Computed values

Crystal	Symmetry	System	Functional	Result
Cu2IrMg3	P-3m1, trigonal	-	r2SCAN meta-GGA	DOS near EF (about ±0.4 eV) 0.299 states/eV per atom
Ru16IrCo	C2/m, monoclinic	-	DFT (PBEsol)	DOS near EF (about ±0.4 eV) 1.057 states/eV per atom; ΔH_mix relative to IrRu8 (I4/mmm) and CoRu8 (I4/mmm) 2.022 meV atom⁻¹
InAg2	Pnma, orthorhombic	-	DFT (PBEsol)	DOS near EF (about ±0.4 eV) 0.280 states/eV per atom
D019 Ti3In	P63/mmc	-	DFT-LDA	DOS near EF (about ±0.4 eV) 1.326 states/eV per atom
WMo11	Immm	-	optB88-vdW	DOS near EF (about ±0.4 eV) 0.679 states/eV per atom
HfRh2Ag	P4/mmm	neutral Ag vacancy, 32-atom cell	HSE06 hybrid DFT	DOS near EF (about ±0.4 eV) 0.612 states/eV per atom
ZrTi2HfO	P4/mmm, tetragonal	-	HSE06 hybrid DFT	DOS near EF (about ±0.4 eV) 0.551 states/eV per atom
AlPdPt	Pnma, orthorhombic	Hg_Al defect, site fraction 1/8	AM05	DOS near EF (about ±0.4 eV) 0.358 states/eV per atom